DFT results

With MACE-MPA-0 (machine-learned potential), we obtain for the ordered In$_{0.75}$Ga$_{0.25}$Te$_{0.5}$Se$_{0.5}$ (100) surface in C2 (12.2 Å slab) a specific surface energy of 0.1 J m-2. Calculations on a (100)-oriented surface of YMnSi (yttrium manganese silicide) in P4/nmm (7.8 Å slab) with SevenNet-l3i5 (machine-learned potential) yield a specific surface energy of 1.6 J m-2. Calculations on the (110) surface of MoGeSi in I4mm (11.5 Å film) with DFT (PBEsol) yield a specific surface energy of 2.2 J m-2. With r2SCAN meta-GGA, we obtain for the Ni$_{3}$IrGe$_{2}$Si$_{2}$ (100) surface in I4mm (4.6 Å slab) (remark: doubtful: it includes the strain energy of another functional's geometry) a specific surface energy of 1.1 J m-2. Calculations on the (010) surface of SnGeO4 in Cmmm (13.1 Å film) with LAK (remark: doubtful: it includes the strain energy of another functional's geometry) yield a specific surface energy of 1.3 J m-2. Calculations on the beta-Ge$_{3}$N$_{4}$ (0001) surface (4.7 Å slab) with PET-OMAD-S (machine-learned potential) yield a specific surface energy of 2.2 J m-2. With SevenNet-0 (machine-learned potential), we obtain for the ordered Zr$_{0.5}$Ti$_{0.5}$O$_{2}$ (001) surface in I4$_{1}$/a (7.8 Å slab) a specific surface energy of 0.8 J m-2. Calculations on the (11-20) surface of SnSi2CGe2 in P3m1 (7.6 Å film) with DFT (PBEsol) yield a specific surface energy of 1.2 J m-2. Calculations on the (110) surface of Si2CGe in I-42d (5.3 Å film) with r2SCAN meta-GGA yield a specific surface energy of 1.5 J m-2. With LAK, we obtain for the (100) surface of MgSiO3 in C2/m (12.6 Å film) (remark: doubtful: it includes the strain energy of another functional's geometry) a specific surface energy of 0.4 J m-2. With PET-MAD-S 1.6 (machine-learned potential), we obtain for the Hf$_{4}$CN$_{3}$ (11-20) surface in R-3m (8.0 Å slab) a specific surface energy of 3.2 J m-2. With MACE-MPA-0 (machine-learned potential), we obtain for the WC-type MoP (11-20) surface (11.3 Å slab) a specific surface energy of 2.2 J m-2. Calculations on the Cs$_{2}$SnBrCl$_{5}$ (100) surface in I4mm (7.4 Å slab) with r2SCAN meta-GGA (remark: doubtful: it includes the strain energy of another functional's geometry) yield a specific surface energy of 0.1 J m-2. With revTPSS, we obtain for the rutile GeO$_{2}$ (001) surface in P4$_{2}$/mnm (7.2 Å slab) (remark: doubtful: it includes the strain energy of another functional's geometry) a specific surface energy of 2.2 J m-2. With DFT (PBEsol), we obtain for the B20 MnSi (001) surface (6.7 Å slab) a specific surface energy of 2.5 J m-2. With PET-MAD-S 1.6+D3(BJ) (machine-learned potential), we obtain for the chalcopyrite CuInSe$_{2}$ (110) surface (4.2 Å slab) a specific surface energy of 0.5 J m-2. Calculations on a (100)-oriented surface of TaRe intermetallic in Cmmm (6.3 Å slab) with r2SCAN+SOC (remark: doubtful: it includes the strain energy of another functional's geometry) yield a specific surface energy of 3.7 J m-2. Calculations on the fluorite-type CoSi$_{2}$ (110) surface in Fm-3m (5.6 Å slab) with DFT (PBE) (remark: doubtful: it includes the strain energy of another functional's geometry) yield a specific surface energy of 1.7 J m-2. Calculations on a (110)-oriented surface of Y$_{2}$Sc$_{3}$N$_{5}$ (yttrium scandium nitride) in I4/mmm (9.3 Å slab) with vdW-DF-cx (remark: doubtful: it includes the strain energy of another functional's geometry) yield a specific surface energy of 1.3 J m-2. With DFT (PBE), we obtain for the ordered Zr$_{0.5}$Ti$_{0.5}$Si (010) surface in P2$_{1}$/m (3.7 Å slab) a specific surface energy of 1.8 J m-2. With DFT (PBEsol), we obtain for a (11-20)-oriented surface of GaAlO$_{3}$ (gallium aluminum oxide) in R3c (9.8 Å slab) a specific surface energy of 1.8 J m-2. Calculations on the orthorhombic CsPbBr$_{3}$ (010) surface (9.3 Å slab) with DFT (PBE) yield a specific surface energy of 0.1 J m-2. Calculations on the (010) surface of Cu2CdSnO4 in C2/m (8.1 Å film) with DFT (PBEsol) yield a specific surface energy of 0.9 J m-2. Calculations on the cubic K$_{2}$PtBr$_{6}$ (111) surface in Fm-3m (12.2 Å slab) with r2SCAN meta-GGA yield a specific surface energy of 0.1 J m-2. With PET-MAD-S 1.6 (machine-learned potential), we obtain for a (110)-oriented surface of RuCoSi$_{2}$ (ruthenium cobalt silicide) in P4/mmm (4.1 Å slab) a specific surface energy of 1.6 J m-2. With r2SCAN meta-GGA, we obtain for a (001)-oriented surface of CoNi$_{2}$Si$_{6}$ (cobalt nickel silicide) in Immm (11.4 Å slab) (remark: doubtful: it includes the strain energy of another functional's geometry) a specific surface energy of 1.5 J m-2. With DFT (PBEsol), we obtain for a (111)-oriented surface of purple plague (AuAl$_{2}$) (10.4 Å slab) a specific surface energy of 1.2 J m-2. Calculations on the Pt$_{2}$GeCO$_{2}$ (010) surface in Pc (10.8 Å slab) with DFT (PBE) (remark: doubtful: it includes the strain energy of another functional's geometry) yield a specific surface energy of -0.1 J m-2. Calculations on a (100)-oriented surface of ScNbB$_{2}$ (scandium niobium boride) in Pmn2$_{1}$ (6.3 Å slab) with MACE-MPA-0 (machine-learned potential) yield a specific surface energy of 2.3 J m-2. Calculations on the alpha-quartz SiO$_{2}$ (0001) surface in P3$_{1}$21 (9.1 Å slab) with PW91 (remark: doubtful: it includes the strain energy of another functional's geometry) yield a specific surface energy of 2.3 J m-2. Measurements on SiO2 (quartz, P3121) find a mean surface energy of 0.78 J/m² (powder). With DFT-LDA, we obtain for the Nb (111) surface (6.6 Å slab) a specific surface energy of 2.7 J m-2. Measurements on Nb (Im-3m) find a mean surface energy of 2.1 J/m² (high temperature, printed temperature unit doubtful). With DFT-LDA, we obtain for a (101)-oriented surface of Co$_{2}$B (cobalt boride) in I4/mcm (4.8 Å slab) (remark: doubtful: it includes the strain energy of another functional's geometry) a specific surface energy of 3.6 J m-2.